Simulation summary

* Si: the Si(001) surface with 1 As, 2 B and 2 H added, structure b813aa: DFT (r2SCAN) ΔE vs. initial structure -1.27 eV